DFT results

HfAuAg (P4/mmm), (110) surface, 7.5 Å film / r²SCAN+SOC / computed bandgap 0.00 eV